Computed values

Sn3Zr2SSe9 (P3m1) was studied in r2SCAN+D3(BJ), where its volume equals 25.6 Å³/atom.
Mg2Pb2P3As (C2) was studied in hybrid DFT (HSE06), where its volume equals 27.0 Å³/atom.
Within DFT-PBEsol, Co10CuNi (Cm) is found to have a density of states within about 0.4 eV of the Fermi level of 0.990 states/eV per atom, a spin polarisation near the Fermi level of -51.02 % and a largest spin moment on one atom of 1.590 μB.
WMoRuCo5 (C2) (uniaxially strained by -1.6% along [010]) was studied in DFT (r2SCAN), where its volume equals 11.6 Å³/atom.